| Compound | Space group | Case | Method | Result | observed |
|---|---|---|---|---|---|
| BaSrRhNiO₆ | #216 | - | PET-OMat-S (machine-learned potential) | shear modulus (Hill average) 61.80 GPa; Young's modulus (Hill average) 158.6 GPa; elastic constant C11 194.3 GPa; elastic constant C12 85.51 GPa; elastic constant C44 67.29 GPa; Poisson's ratio (Hill average) 0.283 | - |
| W₂VMo | #225 | - | BEEF-vdW | lowest optical phonon at the zone centre (negative if imaginary) 165.4 cm⁻¹ | - |
| B₃P₂N | #63 | - | GFN1-xTB (tight binding) | volume 13.1 Å³ per atom | - |
| Be2SSe | P-4m2 | -1.6% uniaxial strain along [110] | PBEsol | energy relative to the unstrained cell 1.476 meV/atom; uniaxial stress, positive in tension -1.728 GPa | - |
| ZrMoS2Te2 | P3m1 | - | r2SCAN+rVV10 | lattice constant a 3.546 Å; lattice constant c 13.21 Å; density 5.849 g/cm³; mean distance to the nearest neighbour 2.604 Å | - |
| GaAl2P3 | C2221 | - | r2SCAN | calculated smallest direct gap 1.920 eV | - |
| ordered MgSe₀.₂₅Te₀.₇₅ | #160 | under biaxial strain of -2.4% in the (0001) plane, other dimensions fixed | HSE06 | calculated smallest direct gap 2.875 eV | - |
| B2 ScPt | #221 | - | PET-OMAD-S (machine-learned potential) | longitudinal speed of sound in a polycrystal 4.078 km/s; transverse speed of sound in a polycrystal 1.882 km/s; elastic Debye temperature 244.0 K | Debye temperature = 227 K (CsCl type, calorimetric, extrapolated to 0 K) |